DFT results

[DFT-HSE06] BaSr3S6 in Imm2 (remark: doubtful: it includes the strain energy of another functional's geometry): mixing energy relative to Ba2S3 and Sr2S3 in the I41md structure = 13.49 meV/atom
[WC] Ba3SrS6 in Imm2 (remark: doubtful: it includes the strain energy of another functional's geometry): mixing energy relative to Ba2S3 and Sr2S3 in the I41md structure = 4.411 meV/atom